Computed values

BaSn4Sb2 (R-3m) was studied in r²SCAN+rVV10, where its colour parameter L* equals 84, its a* coordinate in CIELAB color space equals 1, its b* value equals 1 and its colour coordinate C* (CIELAB) equals 2.

Ba₆ZnIn₃ (P2₁/m) was studied in r2SCAN, where its volume equals 40.2 Å³ per atom.

Li₂Mn(SO₄)₂ (P2₁/c) was studied in r²SCAN+U, where its elastic constant C11 equals 91.1 GPa, its elastic constant C12 equals 39.1 GPa, its elastic constant C13 equals 28.3 GPa, its elastic constant C22 equals 85.7 GPa, its elastic constant C23 equals 33.1 GPa and its elastic constant C33 equals 64.8 GPa.

Within r2SCAN, Mg3Co3Si8 (F-43m) is found to have a colour parameter L* of 76, an a* coordinate in CIELAB color space of -1, a b* value of -2 and a colour coordinate C* (CIELAB) of 2.

Mg₂Pd₃ (C2/m) was studied in r2SCAN, where its PDOS(E_F) of palladium 4d orbitals per eV per atom of Pd equals 0.16.

Within r²SCAN+rVV10, C₂H₉BKN (P2₁/c) is found to have an E_hull of 138 meV per atom, a cohesive energy (E_coh) of 3.75 eV per atom and a density ρ of 1.21 g cm⁻³.

Sr₃CdO₄ (Cmmm) was studied in HSE06, where its calculated direct band gap equals 3.72 eV and its calculated band-gap energy (incl. SOC) equals 3.55 eV.

Within r²SCAN+rVV10 shifted to the HSE06 gap, PdTeSe₃ (P-1) is found to have a 589 nm refractive index for polarization 8° off the c-axis of 3.17, a refractive index at 589 nm for light polarized at 9° to b of 4.24 and an index of refraction at 589 nm approximately perpendicular to the bc-plane of 4.36.

Cu₄Au₅Al (P4/mmm) was studied in r2SCAN, where its average atomic basin volume of copper from Bader analysis equals 11.0 Å³, its average atomic basin volume of gold from Bader analysis equals 19.5 Å³ and its average atomic basin volume of aluminum from Bader analysis equals 6.1 Å³.

Fr2NaEuF6 (Fm-3m) was studied in r2SCAN, where its E_hull equals 0.0 meV per atom, its density ρ equals 6.26 g cm⁻³ and its formation enthalpy with spin-orbit coupling equals -3.357 eV per atom.

Tl₃PaPu₂Se₆ (C2/m) was studied in r²SCAN+rVV10, where its ω_p equals 0.44 eV, its RMS Fermi velocity equals 0.54 ×10⁵ m/s, its figure of merit ρ_0λ equals 150 ×10⁻¹⁶ Ω m², its minimum plasma frequency equals 0.22 eV, its maximum plasma frequency equals 0.62 eV and its ρ × λ (best axis) equals 85.4 ×10⁻¹⁶ Ω m².

LaRh2SnAs (P4/nmm) was studied in r2SCAN, where its average Bader charge of La equals 1.62 e, its average Bader charge of Rh equals -0.73 e, its average Bader charge of Sn equals 0.17 e and its average Bader charge of As equals -0.33 e.

K₂BaNpO₅ (Immm) was studied in r²SCAN shifted to the HSE06 gap, where its real part of the refractive index for E ∥ a at 589 nm equals 1.85, its b-axis refractive index at 589 nm equals 1.91 and its RI at 589 nm (along c) equals 1.85.

Within r2SCAN, marcasite-type CoSb₂ is found to have an ω_p of 3.07 eV, an RMS Fermi velocity of 5.02 ×10⁵ m/s, a figure of merit ρ_0λ of 26.7 ×10⁻¹⁶ Ω m², a minimum plasma frequency of 2.07 eV, a maximum plasma frequency of 4.37 eV and a ρ × λ (best axis) of 13.4 ×10⁻¹⁶ Ω m².

Within r²SCAN+rVV10, TiNb₂S₆ (C2/m) is found to have a real relative permittivity (n² − k²) at 633 nm of 0.91 and an imaginary part of the dielectric constant at a wavelength of 633 nm of 9.8.

Within r2SCAN, Mn₃Pt₄Zn (Pmmm) is found to have a volume of 14.6 Å³ per atom.